DFT results

PbCa2Br6 (10-10) surface (P-31m), 18.9 Å thin film; HSE06; calculated Eg: 4.56 eV
Ca5Mg4Y (P4/mmm), (110) surface, 5.5 Å film; PBEsol; calculated Eg: 0.00 eV
LaAuAs, (11-20) film, about 9 Å thick (on the ordered crystal's own axes), with Cu for the outermost Au; r2SCAN; WF: 3.41 eV
TaSnSe2 (P63/mmc); HISS (remark: doubtful); DOS within ~0.4 eV of EF: 0.311 states/eV per atom